Simulation summary

- hexagonal Al3Ge2Mg3Ni (space group P-62m): DFT (r2SCAN) formation energy -0.3 eV per atom